Computed values

r²SCAN gives tetragonal Pd$_5$GaAs (space group P4/mmm, no. 123) a formation energy of -0.50 eV per atom.
r2SCANh gives tetragonal Be$_{16}$Ge$_{15}$CAs$_{32}$ (space group P-4, no. 81) a formation energy of -0.21 eV per atom.
r²SCAN predicts that tetragonal Ca$_5$Rh$_2$Hg (space group I4/mcm, no. 140) has a formation energy of -0.42 eV per atom.
r²SCAN predicts that hexagonal Zr$_{27}$AsTe$_{26}$ (space group P-6m2, no. 187) has a formation energy of -1.05 eV per atom.
r²SCAN gives Ba2ZnMoO6 (space group Fm-3m) a formation energy of -2.59 eV per atom.
r2SCAN+U predicts that rhombohedral CdCo$_{15}$(CO$_3$)$_{16}$ (space group R-3, no. 148) has a formation energy of -1.52 eV per atom.
r²SCAN gives cubic YRu (space group Pm-3m, no. 221) (ISPIN = 1) a formation energy of -0.29 eV per atom.
r²SCAN gives rhombohedral ZrTa$_2$C$_2$ (space group R-3m, no. 166) a formation energy of -0.83 eV per atom.
r²SCAN gives rhombohedral barium cobalt arsenate (space group R-3, no. 148) a formation energy of -1.74 eV per atom.
r2SCAN+rVV10 predicts that Sr3CaTi4O12 (space group C2) has a formation energy of -3.52 eV per atom.
r²SCAN predicts that Li2CaGeSe4 (space group I-42m) has a formation energy of -1.24 eV per atom.
r²SCAN gives tetragonal elemental tantalum (space group P4$_2$/mnm, no. 136) a formation energy of -0.01 eV per atom.
r²SCAN predicts that monoclinic Ta$_{18}$RhGe$_{11}$ (space group C2, no. 5) (ISPIN = 1) has a formation energy of -0.35 eV per atom.
GGA-PBEsol predicts that hexagonal PaSc$_3$ (space group P-6m2, no. 187) has a formation energy of 0.03 eV per atom.
revTPSS gives hexagonal Ta$_2$V$_3$Si (space group P6$_3$/mmc, no. 194) a formation energy of -0.39 eV per atom.
r²SCAN gives monoclinic Fe$_2$CoAl$_4$ (space group C2/m, no. 12) a formation energy of -0.18 eV per atom.